Q: What does DFT-HSE06 give for InB$_{3}$N$_{3}$Sb [P3m1]?
A: The theoretical band gap is 0.00 eV.

Task: estimate the PBEsol+D3 result for GaInS$_{3}$ [Cmc2$_{1}$].
Answer: electron effective mass m* 0.20 m_0

Task: estimate the DFT-r2SCAN result for ZrHfC$_{2}$ [P4/mmm].
Answer: frequency of the lowest Γ-point optical mode (negative values denote imaginary frequencies) 179.7 1/cm

Task: estimate the DFT-r2SCAN result for AlSn$_{5}$Co$_{6}$ [Cmmm] (biaxial ε$_{∥}$ = +3.6%, (010) plane).
Answer: magnetic moment 0.46 μB/atom

Task: estimate the DFT-PBEsol result for Ba$_{3}$SiSe [Imma].
Answer: cell volume per atom 41.6 A^3/atom

Q: What does PET-MAD-S 1.6 (machine-learned potential) give for Bi$_{3}$Ba$_{6}$N$_{2}$ [I4/mmm] (ε_[110] = -1%, uniaxial)?
A: The strain energy is 0.603 meV per atom and the uniaxial stress (tension positive) is -0.514 GPa.

Task: estimate the PET-OMat-S (machine-learned potential) result for HfTi5C4 [P3m1] (at 8 GPa).
Answer: cell volume per atom 12.3 A^3/atom

Q: What does DFT-r2SCAN give for Ba4SbTe2Cl [I4/mmm]?
A: The bulk modulus B is 28 GPa.

Task: estimate the DFT-r2SCAN result for WTa$_{3}$B$_{3}$ [R3m] (ε_[0001] = +1.5%, uniaxial).
Answer: a-axis length 3.201 Å, c-axis lattice parameter 30.68 Å, density ρ 13.89 g/cc, mean nearest-neighbor separation 2.235 Å, shortest center-to-vertex distance in the Ta coordination polyhedron 2.233 Å and largest Ta–ligand distance in the first coordination shell 2.293 Å

Q: What does DFT-PBEsol give for PdPt$_{3}$Mn [Imm2] (remark: not the ground state)?
A: The cell volume per atom is 14.6 A^3/atom.

Task: estimate the DFT-HSE06 result for Tl$_{2}$PbSe$_{2}$O$_{8}$ [R$\bar{3}$m].
Answer: density ρ 6.638 g/cc, mean nearest-neighbor separation 1.868 Å, a-axis length 5.863 Å, c-axis lattice parameter 22.73 Å and Pb-site bond length averaged over the 6 nearest neighbours 2.644 Å

Q: What does DFT-r2SCAN give for InTi$_{2}$N [R3m]?
A: The cell volume per atom is 14.4 A^3/atom.